At the r2SCAN with spin-orbit coupling, ΔSCF level, O3Rb2Zr [Cmcm] (ion: Bi3+) shows a Stokes shift of the Bi³⁺ emission of 1.34 eV.